{"compound": "asymmetric 33.6° grain boundary (-2 -13 5)/(-3 -3 2) (Σ33) in fcc Al", "method": "PBEsol + Landauer transport", "remark": "the same calculation in r2SCAN missed its lab check", "specific resistance [fΩ m²]": 0.354, "mean electron reflection probability (incident from the (-2 -13 5) grain) [%]": 35.6, "mean electron reflection probability (incident from the (-3 -3 2) grain) [%]": 33.5, "Landauer conductance per area [×10¹⁵ S/m²]": 0.9748}
{"compound": "bixbyite In2O3", "space_group": "Ia-3", "system": "Er on In's site, on the 24d site with 6 O neighbours at a mean 2.19 Å", "method": "DFT (r2SCAN)", "distance from the Er atom to its nearest neighbour, O (charge 0) [Å]": 2.18, "displacement of the Er atom from the lattice site (charge 0) [Å]": 0.00}
{"compound": "single Sc atom on unsupported monolayer hexagonal BN with a six-atom ring hole passivated by 6 H, one per rim atom", "method": "RPBE on r²SCAN+rVV10 geometries", "remark": "the same calculation in r2SCAN+rVV10 missed its lab check", "binding energy (at its deepest site, against the free atom, positive if bound) [eV]": 0.22, "energy relative to the free atom (at the transition state for passing through) [eV]": 0.22, "energy relative to an adatom on the pristine sheet (at its deepest site) [eV]": -0.28, "energy relative to an adatom on the pristine sheet (at the transition state for passing through) [eV]": 0.15}
{"compound": "amorphous In-Ga oxide (In:Ga = 1:5)", "system": "O atom (neighbours Ga at 1.88 Å (which has 4 O), Ga at 2.00 Å (4 O), Ga at 2.01 Å (4 O); 1.76 Å from the defect) at an O vacancy holding one H (charge 0; as H on metal; the missing O was bonded to 3 Ga; nearest metals Ga at 1.7 Å, Ga at 1.9 Å, Ga at 2.2 Å, In at 3.1 Å and Ga at 3.4 Å)", "method": "LAK on r²SCAN geometries", "remark": "a learned potential made the glass; this form is never the stable one in HSE06", "net s spin on the atom (in its PAW sphere) [electrons]": 0.012, "net p spin on the atom (in its PAW sphere) [electrons]": 0.067}
{"compound": "hexagonal ruthenium", "space_group": "P6_3/mmc, hexagonal", "system": "freestanding 0.7 nm thick membrane with (10-10) surface orientation, made, [1-210] transport at 300 K projected on atom-centered spheres, ordered chlorine adlayer of 8.7 atoms per nm² on top of a slab of 6 atomic layers, each face cut at a plane of ruthenium 0.78 Å above the next plane", "method": "DFT (r2SCAN)", "remark": "magnetic here, unlike the bulk, perhaps spuriously; functionals differ widely on its moments; the adsorbed atoms are so close that they probably repel and overlap", "share of the ballistic conductance (on the adsorbed Cl) [%]": 3.0, "share of the ballistic conductance (layer 1 from the top) [%]": 23.1, "share of the ballistic conductance (layer 2 from the top) [%]": 17.8, "share of the ballistic conductance (layer 3 from the top) [%]": 13.4, "share of the ballistic conductance (layer 4 from the top) [%]": 12.0, "share of the ballistic conductance (layer 5 from the top) [%]": 13.8}
{"compound": "orthorhombic Y2ReC2", "space_group": "Pnma, orthorhombic", "system": "geometry optimized at the r²SCAN level, axis convention b < a < c", "method": "DFT-PBEsol", "ballistic conductance per area (across the (111) plane) [×10¹⁵ S/m²]": 0.285}
{"compound": "CH2C(ads) → CHC(ads) + H(ads) on Al3Sc(111) with mixed Al/Sc termination", "method": "rev-vdW-DF2", "remark": "not checked against measurements", "reaction energy (each species adsorbed separately) [eV]": 0.20}
{"compound": "non-crystalline Si3N4 with 4.3 surface NH2 and 4.3 surface NH per square nanometer", "system": "tricarbonyl(trimethylenemethane)ruthenium adsorbed on a full inhibitor layer of benzotriazole (bound by benzotriazole + NH2* → C6H4N3* + NH3; 3.4 per nm²), less one molecule per cell,, simulation cell cross-section 1.16 nm²", "method": "transition-state theory on optB88-vdW//r²SCAN+rVV10", "remark": "not checked against measurements; one patch of a glass that a learned potential made; the slab has a lower form; with estimated vibrations", "Arrhenius activation energy of molecular desorption (250 °C) [eV]": 0.82, "log10 of the rate constant of molecular desorption in s⁻¹ (150 °C)": 7.7, "log10 of the rate constant of molecular desorption in s⁻¹ (250 °C)": 9.6, "log10 of the rate constant of molecular desorption in s⁻¹ (350 °C)": 10.9}
{"compound": "the gas-phase dissociation InMe(AsH3) → InMe + AsH3", "method": "r²SCAN-D4//ωB97X-D3(BJ)", "remark": "not checked against measurements", "bond dissociation energy at 0 K [eV]": 0.13}
{"compound": "hydroxylated β-Ga2O3(010) at a terminal OH coverage of 5.8 nm⁻² and a bridging OH coverage of 5.8 nm⁻²", "system": "C atom (in C2H5S; bonded to 3 H and C) of the adsorbed product of the step OH* + EtSH → SEt* + H2O, at a coverage of 0.73/nm²", "method": "r²SCAN ΔSCF on r²SCAN+rVV10 geometries", "remark": "not checked against measurements; the product may have lower forms", "core-level C 1s binding-energy shift (relative to C bonded to 3 H and C in gaseous EtSH) [eV]": -1.07, "initial-state part of the C 1s shift (relative to C bonded to 3 H and C in gaseous EtSH) [eV]": 0.14, "final-state (screening) part of the C 1s shift (relative to C bonded to 3 H and C in gaseous EtSH) [eV]": -1.21}
{"compound": "interstitial Al in amorphous Si2N2O", "system": "q = +3, EF = Eg/2 above the VBM, average of the lowest-energy sites of all cells", "method": "PBEsol on r²SCAN geometries", "remark": "not checked against measurements; a learned potential made the glass; the guest binds to a flaw of the glass in some cells", "solution energy (against bulk Al) [eV]": 2.36, "solution energy (against a free Al atom) [eV]": -1.45}
{"compound": "wurtzite AlN co-doped with 12.5% Mg and 12.5% Hf on the cation sublattice, with the dopants forming complete columns along the c axis", "system": "relaxed lattice, Al36Mg6Hf6N48 simulation cell", "method": "r²SCAN+rVV10", "effective coordination number of N": 3.9, "mean bond length of N [Å]": 1.926}
{"compound": "Hf single atom + V_Se(top) in free-standing InSe monolayer", "method": "r²SCAN+rVV10", "remark": "this method missed its lab check; may not be converged; the atom pulls one of the sheet's from its place; the highest hop lies on one face, not in the crossing", "energy relative to the free atom (at the transition state for passing through) [eV]": -4.03, "energy relative to bulk Hf (at the transition state for passing through) [eV]": 2.66, "energy relative to an adatom on the pristine sheet (at the transition state for passing through) [eV]": 0.62}
{"compound": "loss of a C atom from CCN* to the Ir(211) surface, leaving CN* + C*", "method": "optB88-vdW//rev-vdW-DF2", "remark": "not checked against measurements", "reaction energy (each species adsorbed separately) [eV]": -0.48}
{"compound": "CuAl2", "space_group": "I4/mcm", "system": "interstitial P", "method": "RPBE", "remark": "not checked against measurements", "formation energy relative to that of P's most stable site (extreme Cu-rich limit, where a native defect costs no energy) [eV]": 0.65, "formation energy relative to that of P's most stable site (extreme Al-rich limit, where a native defect costs no energy) [eV]": 0.59, "formation energy relative to that of P's most stable site (chemical potentials midway between their two extremes) [eV]": 0.46}
{"compound": "monoclinic hafnium oxide", "space_group": "P2_1/c, monoclinic", "system": "defect pair of niobium replacing hafnium and the oxygen vacancy, 3-fold Hf-coordinated O site, mean distance 2.08 Å, total magnetic moment 1 μB for q = +2 and 0 μB for q = +1", "method": "hybrid DFT (HSE06)", "mass-weighted displacement ΔQ between the charge states (+2/+1) [amu^½ Å]": 3.50, "largest displacement of an atom between the charge states (+2/+1) [Å]": 0.16}
{"compound": "rutile tin dioxide", "space_group": "P4_2/mnm, tetragonal", "system": "cadmium replacing tin, charge -2, atom: Sn with 6 O at 1.99 to 2.09 Å, 3.2 Å from the defect", "method": "PBEsol ΔSCF on r²SCAN geometries", "remark": "such values missed their lab check, which had only other elements", "core-level Sn 3d binding-energy shift (relative to the perfect crystal) [eV]": -0.97}
{"compound": "InGaZnO4", "space_group": "P2/m", "system": "Al on Ga's site next to interstitial F, with its cations ordered, in its lowest form at each charge", "method": "DD-r²SCAN", "remark": "not checked against measurements", "relaxation volume (charge 0) [Å³]": 6.8}
{"compound": "α-cristobalite SiO2(101) with 4.9 single silanols per nm²", "system": "C atom (in C3H7O2Si; bonded to H and 2 O) of the adsorbed product of the step O-SiMe2(NMe2)* + HCOOH → O-SiMe2(O2CH)* + HNMe2 (earlier: SiMe2(NMe2)2 binds at O-H and loses NMe2 as HNMe2), coverage 0.61 per nm²", "method": "HSE06 ΔSCF on r²SCAN+rVV10 geometries", "remark": "its lab check passed, but had no case like this; the product may have lower forms; less sure, as electrons probably drifted into a level that the hole pulls down", "core-level C 1s binding energy (from the vacuum level of the adsorbate-free surface, calibrated to one measured line) [eV]": 295.82}
{"compound": "amorphous 1:1:2 indium-gallium-zinc oxide", "system": "Ga atom (bonded to 4 O; 3.17 Å from the defect) at an O vacancy holding one H (charge +1; as H on metal; the missing O was bonded to 2 Ga and 1 Zn; nearest metals Ga at 1.8 Å, Ga at 2.1 Å, Ga at 3.2 Å, Zn at 3.4 Å and Zn at 3.4 Å)", "method": "LAK on r²SCAN geometries", "remark": "such values missed their lab check; a learned potential made the glass; includes a lasting rearrangement of the glass", "quadrupole coupling C_Q of ⁷¹Ga [MHz]": 13.8}
{"compound": "BH3* + F* → BH2* + HF* on Mo(110) (10.7 F/nm² precoverage)", "system": "cell cross-section 1.12 nm^2", "method": "harmonic transition-state theory on RPBE//rev-vdW-DF2", "remark": "the layer rearranges into a higher form than its reference, and a lower one may exist; the layer has a lower arrangement that the search missed", "log10 of the forward rate constant in s⁻¹ (200 °C, per site at unit coverages)": -5.7, "log10 of the forward rate constant in s⁻¹ (300 °C, per site at unit coverages)": -2.3, "log10 of the forward rate constant in s⁻¹ (400 °C, per site at unit coverages)": 0.0}
{"compound": "isolated neutral Mn–Sb atom pair", "system": "spin-polarized (unrestricted), lowest state found", "method": "scalar-relativistic LDA", "remark": "unlike r2SCAN's", "net number of unpaired spins (1.6 Å apart)": 2, "net number of unpaired spins (1.8 Å apart)": 2}
{"compound": "the reaction SiI* → I* + Si* on Ni-terminated δ-Ni2Si(100) (axes b < a < c)", "method": "harmonic transition-state theory on r²SCAN+rVV10//rev-vdW-DF2", "remark": "the same calculation in rev-vdW-DF2 missed its lab check on barriers; the surface itself rearranges", "log10 of the backward rate constant in s⁻¹ (300 °C, per site at unit coverages)": 6.9}
{"compound": "cubic carbon", "space_group": "Fd-3m, cubic", "system": "substitutional vanadium atom, charge state +1, off-center V, free-carrier scattering neglected, defect concentration 1×10²⁰ cm⁻³", "method": "r²SCAN + T-matrix and Boltzmann transport", "remark": "this method missed its lab check on dopants that give free carriers", "mean phonon-defect scattering rate from the mass change alone (4 THz) [ns⁻¹]": 0.55, "mean phonon-defect scattering rate from the mass change alone (6 THz) [ns⁻¹]": 3.9, "mean phonon-defect scattering rate from the mass change alone (8 THz) [ns⁻¹]": 22, "mean phonon-defect scattering rate from the mass change alone (12 THz) [ns⁻¹]": 350, "mean phonon-defect scattering rate from the mass change alone (16 THz) [ns⁻¹]": 99, "mean phonon-defect scattering rate from the mass change alone (24 THz) [ns⁻¹]": 73}
{"compound": "the gas-phase reaction CH3CH2NHCH3 → CH3CH2NH + CH3", "method": "optB88-vdW//PBE0-D3(BJ)", "remark": "not checked against measurements", "reaction enthalpy at 298 K [kJ/mol]": 326.4}
{"compound": "polar Pca2₁ phase of Hf0.5Zr0.5O2 with 9.38 cat.% Pb and compensating vacancies on 4.69% of O sites", "system": "zero external stress, single Zr15Hf14Pb3O61 SQS cell, concerted ferroelectric switching by O migration across the cation layers via Pbcm", "method": "DFT (r2SCAN)", "remark": "not checked against measurements", "switching barrier [meV per formula unit]": 127.8, "energy of the reversed state relative to the start, with the dopants left in place [meV per formula unit]": 2.6, "spontaneous polarization (half the charge switched along c) [μC/cm²]": 63.8}
{"compound": "Si(111), with one H on each top Si atom", "system": "etch step (*Si)SiI3 + I(g) → *Si• + SiI4(g) (I• breaking the last Si-Si back bond), 1.15 nm² cell", "method": "r²SCAN+rVV10", "remark": "its electronic state is in doubt", "zero-point correction to the activation barrier (from the adsorbed state) [eV]": -0.04}
{"compound": "the reaction CHCHCH2O* → CCHCH2O* + H* on Co(0001)", "method": "rev-vdW-DF2", "remark": "this method missed its lab check", "activation barrier from the adsorbed reactant [eV]": 0.26}
{"compound": "polar Pca2₁ phase of Hf0.5Zr0.5O2 with 3.12 cat.% Ga and 3.12 cat.% Ta", "system": "at zero stress, single quasirandom Hf15Zr15GaTaO64 supercell without domain walls, tensor axes: 1 long axis, 3 along P (P = 0 in fluorite)", "method": "DFT (r2SCAN)", "remark": "not checked against measurements", "elastic constant C44 [GPa]": 86, "elastic constant C55 [GPa]": 82, "elastic constant C66 [GPa]": 121}
{"compound": "anatase TiO2(001) without adsorbates", "system": "etch step *TiF + HF(g) → *TiF-F + H (on 1 OH) (HF splitting its H-F bond; once the site has reacted with 1 HF), 1.28 nm^2 surface supercell", "method": "r²SCAN+rVV10", "remark": "not checked against measurements; other bonds change too", "energy of the same dissociation (from the separated reactants to its lowest product found, which may be bonded otherwise than in the equation) [eV]": -1.07}
{"compound": "CH3NNH on Pt(111)", "method": "optB88-vdW//rev-vdW-DF2", "remark": "the same calculation in rev-vdW-DF2 missed its lab check on binding energies", "harmonic free energy of adsorption at 10 Pa (200 °C) [eV]": -0.28, "harmonic free energy of adsorption at 10 Pa (300 °C) [eV]": -0.02, "harmonic free energy of adsorption at 10 Pa (400 °C) [eV]": 0.24}
{"compound": "Al(CH3)2(ads) → Al(CH3)(ads) + CH3(ads) on mixed-terminated (Al/Ni) NiAl(110)", "method": "RPBE//rev-vdW-DF2", "remark": "this method puts whole depositions too far uphill", "reaction energy (each species adsorbed separately) [eV]": 0.39}